Computed values

Calculations on Tl6TeO6 in R-3, no. 148 with r²SCAN yield a mean phonon frequency (Tl) of 56 cm-1, a mean phonon frequency (Te) of 231 cm-1 and a mean phonon frequency (O) of 361 cm-1.

Calculations on MgB12C2 in C2/c, no. 15 with r²SCAN yield a mean phonon frequency (Mg) of 273 cm-1, a mean phonon frequency (B) of 744 cm-1 and a mean phonon frequency (C) of 757 cm-1.

Calculations on MgV2O4 in I41/a, no. 88 with r²SCAN+U yield a mean phonon frequency (Mg) of 349 cm-1, a mean phonon frequency (V) of 292 cm-1 and a mean phonon frequency (O) of 464 cm-1.

With r²SCAN+rVV10, we obtain for Ba5P2O2 in Ima2, no. 46 a mean phonon frequency (Ba) of 85 cm-1, a mean phonon frequency (P) of 171 cm-1 and a mean phonon frequency (O) of 269 cm-1.

Calculations on alpha-calcium chromite with r²SCAN+U yield a mean phonon frequency (Ca) of 226 cm-1, a mean phonon frequency (Cr) of 323 cm-1 and a mean phonon frequency (O) of 470 cm-1.

Calculations on antimonic oxide in C2/c, no. 15 with r²SCAN yield a mean phonon frequency (Sb) of 233 cm-1 and a mean phonon frequency (O) of 474 cm-1.

With r²SCAN+rVV10, we obtain for tetradymite-type Sb2Te2Se a mean phonon frequency (Sb) of 92 cm-1, a mean phonon frequency (Te) of 93 cm-1 and a mean phonon frequency (Se) of 108 cm-1.

With r²SCAN+rVV10, we obtain for Al(OH)2I·2H2O in C2/c, no. 15 a mean phonon frequency (Al) of 428 cm-1, a mean phonon frequency (O) of 465 cm-1, a mean phonon frequency (H) of 1616 cm-1 and a mean phonon frequency (I) of 60 cm-1.